{"formula": "ordered LaPd2In0.5Al1.5", "sg": "C222", "case": "neutral Al vacancy (5-fold site), 30-atom cell, μi = μi(pure element)", "xc": "r2SCAN+SOC", "remark": "doubtful: it includes the strain energy of another functional's geometry", "formation energy [eV]": 1.92}
{"formula": "Ga2NP", "sg": "Cm", "case": "neutral N vacancy (site 2 of 3), 24-atom cell, from the pure elements", "xc": "r²SCAN", "formation energy [eV]": 2.52}